First-principles data

Compound  Symmetry  Case  Theory  Result
Ti₂W₃  Fmmm, No. 69  -0.75% (010) biaxial strain  EAM (force field)  energy relative to the unstrained cell 2.391 meV/atom; mean in-plane stress, positive in tension -3.130 GPa
GeGaSbTe₄  -  2D slab, +1.2% in-plane biaxial strain  DFT-PBE  energy relative to the unstrained cell 1.890 meV/atom; mean in-plane stress, positive in tension 1.200 N/m
In₂GaSe₂S  Cm, No. 8  +1.6% (100) biaxial strain  PBE+D3(BJ)  energy relative to the unstrained cell 1.952 meV/atom; mean in-plane stress, positive in tension 0.850 GPa
BiCl₃  -  2D slab, -1.2% in-plane biaxial strain  PET-OMat-S (machine-learned potential)  energy relative to the unstrained cell 0.944 meV/atom; mean in-plane stress, positive in tension -0.231 N/m
Al₅P₄As  I4̄, No. 82  +2.4% [001] uniaxial strain, lateral dimensions fixed  GFN1-xTB (tight binding)  energy relative to the unstrained cell 3.851 meV/atom; uniaxial stress, positive in tension 2.338 GPa
Sr₂HfTiO₆  P4/mmm, No. 123  uniaxial [100] strain of -3%  CHGNet 0.3.0+D3(BJ) (machine-learned potential)  energy relative to the unstrained cell 7.820 meV/atom; uniaxial stress, positive in tension -6.384 GPa
zinc-blende GaN  -  +1.2% (001) biaxial strain  DFT (LDA)  energy relative to the unstrained cell 2.579 meV/atom; mean in-plane stress, positive in tension 3.022 GPa
TiAsCl  P3m1, No. 156  -1% (0001) biaxial strain  DFT (LDA)  energy relative to the unstrained cell 1.730 meV/atom; mean in-plane stress, positive in tension -1.454 GPa